Calculated properties

surface reaction cyclo[CCCHCH(O)CHCH](ads) → cyclo[CCCCHCH(O)CH](ads) + H(ads) on Mo(110) by harmonic transition-state theory on optB88-vdW//rev-vdW-DF2 (remark: the same calculation in rev-vdW-DF2 missed its lab check on barriers) → decadic logarithm of the forward rate coefficient in s⁻¹ at 200 °C -0.4, decadic logarithm of the forward rate coefficient in s⁻¹ at 300 °C 2.0, decadic logarithm of the forward rate coefficient in s⁻¹ at 400 °C 3.7, log10 of the reverse rate constant in s⁻¹ at 300 °C, per site at unit coverages 3.8
CHNH* → CNH* + H* on the Si-terminated Mo5Si3(110) surface by harmonic transition-state theory on r2SCAN+rVV10//rev-vdW-DF2 (remark: the same calculation in rev-vdW-DF2 missed its lab check on barriers; the barrier may be too low, as DFT didn't follow the whole path; a much lower path may exist) → decadic logarithm of the forward rate coefficient in s⁻¹ at 200 °C 1.3, decadic logarithm of the forward rate coefficient in s⁻¹ at 300 °C 3.7, decadic logarithm of the forward rate coefficient in s⁻¹ at 400 °C 5.4, log10 of the reverse rate constant in s⁻¹ at 300 °C, per site at unit coverages 4.9
Mo(NH2)I4(ad) → Mo(NH)I4(ad) + H(ad) on β-Mo2N(001) (Mo/N-terminated) by harmonic transition-state theory on RPBE//rev-vdW-DF2 → decadic logarithm of the forward rate coefficient in s⁻¹ at 200 °C 2.2, decadic logarithm of the forward rate coefficient in s⁻¹ at 300 °C 4.2, decadic logarithm of the forward rate coefficient in s⁻¹ at 400 °C 5.6
O-transfer step from adsorbed CH3C(O)O to the Ir(111) surface, CH3C(O)O* → CH3CO* + O* by harmonic transition-state theory on r2SCAN+rVV10//rev-vdW-DF2 (remark: the same calculation in rev-vdW-DF2 missed its lab check on barriers) → decadic logarithm of the forward rate coefficient in s⁻¹ at 200 °C -2.3, decadic logarithm of the forward rate coefficient in s⁻¹ at 300 °C 0.2, decadic logarithm of the forward rate coefficient in s⁻¹ at 400 °C 2.0, log10 of the reverse rate constant in s⁻¹ at 300 °C, per site at unit coverages 3.2
Al–Cl scission on Al/Ni-terminated NiAl(110) (*Al(N(CH3)2)Cl → *Al(N(CH3)2) + *Cl) by harmonic transition-state theory on rev-vdW-DF2 (remark: this method missed its lab check on barriers) → decadic logarithm of the forward rate coefficient in s⁻¹ at 200 °C 3.4, decadic logarithm of the forward rate coefficient in s⁻¹ at 300 °C 5.3, decadic logarithm of the forward rate coefficient in s⁻¹ at 400 °C 6.6, log10 of the reverse rate constant in s⁻¹ at 300 °C, per site at unit coverages 12.3
reaction Ti(N(CH3)2)Cl2* → Ti(N(CH3)2)Cl* + Cl* on Si-terminated C54-TiSi2(111) by harmonic transition-state theory on rev-vdW-DF2 (remark: this method missed its lab check on barriers) → decadic logarithm of the forward rate coefficient in s⁻¹ at 200 °C 7.6, decadic logarithm of the forward rate coefficient in s⁻¹ at 300 °C 8.4, decadic logarithm of the forward rate coefficient in s⁻¹ at 400 °C 9.0, log10 of the reverse rate constant in s⁻¹ at 300 °C, per site at unit coverages 10.8
CH3CH2CH* → CH3CH2C* + H* on the Al-terminated Al3Ta(110) surface by harmonic transition-state theory on r2SCAN+rVV10//rev-vdW-DF2 (remark: the same calculation in rev-vdW-DF2 missed its lab check on barriers) → decadic logarithm of the forward rate coefficient in s⁻¹ at 200 °C 5.1, decadic logarithm of the forward rate coefficient in s⁻¹ at 300 °C 6.5, decadic logarithm of the forward rate coefficient in s⁻¹ at 400 °C 7.5, log10 of the reverse rate constant in s⁻¹ at 300 °C, per site at unit coverages 10.9
NiI2* → NiI* + I* on Ni/Si-terminated NiSi(111) by harmonic transition-state theory on r2SCAN+rVV10//rev-vdW-DF2 (remark: the same calculation in rev-vdW-DF2 missed its lab check on barriers) → decadic logarithm of the forward rate coefficient in s⁻¹ at 200 °C 11.1, decadic logarithm of the forward rate coefficient in s⁻¹ at 300 °C 11.3, decadic logarithm of the forward rate coefficient in s⁻¹ at 400 °C 11.5, log10 of the reverse rate constant in s⁻¹ at 300 °C, per site at unit coverages 5.3
surface reaction Ru(CH2CHCH2)2(ads) + O(ads) → Ru(CH2CHCH2)(CH2CCH2)(ads) + OH(ads) on Ru(0001) by harmonic transition-state theory on RPBE//rev-vdW-DF2 (remark: the barrier may be far too high, as the path may not begin at the reactant's lowest pose) → 200 °C forward rate constant per site at unit coverages, log10(k/s⁻¹) -2.6, 300 °C forward rate constant per site at unit coverages, log10(k/s⁻¹) 0.3, 400 °C forward rate constant per site at unit coverages, log10(k/s⁻¹) 2.3, log10 of the reverse rate constant in s⁻¹ at 300 °C, per site at unit coverages 2.8
the reaction Al(CH3CH(CH2)CH3)3Cl* + Cu* → Al(CH3CH(CH2)CH3)2Cl* + Cu(CH3CH(CH2)CH3)* on Al-terminated θ-CuAl2(001) by harmonic transition-state theory on r2SCAN+rVV10//rev-vdW-DF2 (remark: the same calculation in rev-vdW-DF2 missed its lab check on barriers; the surface itself rearranges; the saddle is only one stage's, and another may be higher; DFT didn't follow the whole path; the saddle is mainly another motion than the bond's breaking) → 200 °C forward rate constant per site at unit coverages, log10(k/s⁻¹) 7.9, 300 °C forward rate constant per site at unit coverages, log10(k/s⁻¹) 8.9, 400 °C forward rate constant per site at unit coverages, log10(k/s⁻¹) 9.5
the reaction cyclo[CCH2CH2CHCHCH2CHCH]* → cyclo[CCCH2CH2CHCHCH2CH]* + H* on Rh(211) by harmonic transition-state theory on RPBE//rev-vdW-DF2 → decadic logarithm of the forward rate coefficient in s⁻¹ at 200 °C 5.5, decadic logarithm of the forward rate coefficient in s⁻¹ at 300 °C 6.9, decadic logarithm of the forward rate coefficient in s⁻¹ at 400 °C 7.9, log10 of the reverse rate constant in s⁻¹ at 300 °C, per site at unit coverages 6.2
the reaction Ti(NH2)Br* → Ti(NH2)* + Br* on N/Ti-terminated TiN(100) by harmonic transition-state theory on rev-vdW-DF2 (remark: this method missed its lab check on barriers) → decadic logarithm of the forward rate coefficient in s⁻¹ at 200 °C -3.0, decadic logarithm of the forward rate coefficient in s⁻¹ at 300 °C 0.0, decadic logarithm of the forward rate coefficient in s⁻¹ at 400 °C 2.0, log10 of the reverse rate constant in s⁻¹ at 300 °C, per site at unit coverages 13.1
reaction acac* → CH3C(CH)O* + CH3CO* on Al/Co-terminated CoAl(110), acac: acetylacetonate by harmonic transition-state theory on optB88-vdW//rev-vdW-DF2 (remark: the same calculation in rev-vdW-DF2 missed its lab check on barriers) → decadic logarithm of the forward rate coefficient in s⁻¹ at 200 °C 7.4, decadic logarithm of the forward rate coefficient in s⁻¹ at 300 °C 8.5, decadic logarithm of the forward rate coefficient in s⁻¹ at 400 °C 9.3, log10 of the reverse rate constant in s⁻¹ at 300 °C, per site at unit coverages 5.9
SiCl2F* → SiCl2* + F* on the Si-terminated CoSi2(111) surface by harmonic transition-state theory on r2SCAN+rVV10//rev-vdW-DF2 (remark: the same calculation in rev-vdW-DF2 missed its lab check on barriers) → decadic logarithm of the forward rate coefficient in s⁻¹ at 200 °C 6.6, decadic logarithm of the forward rate coefficient in s⁻¹ at 300 °C 7.6, decadic logarithm of the forward rate coefficient in s⁻¹ at 400 °C 8.4, log10 of the reverse rate constant in s⁻¹ at 300 °C, per site at unit coverages 9.7
SiClF2_ads → SiF2_ads + Cl_ads step on the Ru/Si-terminated surface of CsCl-type RuSi(110) by harmonic transition-state theory on optB88-vdW//rev-vdW-DF2 (remark: the same calculation in rev-vdW-DF2 missed its lab check on barriers) → decadic logarithm of the forward rate coefficient in s⁻¹ at 200 °C 4.4, decadic logarithm of the forward rate coefficient in s⁻¹ at 300 °C 5.8, decadic logarithm of the forward rate coefficient in s⁻¹ at 400 °C 6.9, log10 of the reverse rate constant in s⁻¹ at 300 °C, per site at unit coverages 9.9
amidine formation on Cu(111) via Me-amd(ad) + NH3(ad) → HMe-amd(ad) + NH2(ad), HMe-amd: N,N'-dimethylacetamidine, Me-amd: N,N'-dimethylacetamidinate by harmonic transition-state theory on r2SCAN+rVV10//rev-vdW-DF2 (remark: the same calculation in rev-vdW-DF2 missed its lab check on barriers) → 200 °C forward rate constant per site at unit coverages, log10(k/s⁻¹) 3.5, 300 °C forward rate constant per site at unit coverages, log10(k/s⁻¹) 4.8, 400 °C forward rate constant per site at unit coverages, log10(k/s⁻¹) 5.7, log10 of the reverse rate constant in s⁻¹ at 300 °C, per site at unit coverages 10.4